## CrNi<sub>6</sub>Al (space group P4/mmm)
MACE-MPA-0 (machine-learned potential) results
mean atomic volume: 11.2 Å3/atom